DFT results

Calculations on an O atom (bonded to 1 In and 3 Zn; 3.04 Å from the defect) at an O vacancy holding one H (charge +1; as H on metal; the missing O was bonded to 1 Ga and 3 Zn; nearest metals Zn at 1.8 Å, Zn at 1.9 Å, Zn at 2.6 Å, Ga at 3.0 Å and In at 3.4 Å) in glassy InGaZnO4 with LAK on r2SCAN geometries (remark: such values missed their lab check; a learned potential made the glass) yield a ¹⁷O NMR quadrupolar coupling parameter C_Q of -1.87 MHz.
With RPBE, we obtain for Mg-doped Σ7 (21-30)[0001] symmetric tilt grain boundary of hcp Ru (one solute per 0.61 nm² of boundary area) (remark: the same calculation in r2SCAN missed its lab check) a lowest segregation energy, referenced to a substitutional site in bulk Ru (negative values favour segregation) of -1.58 eV.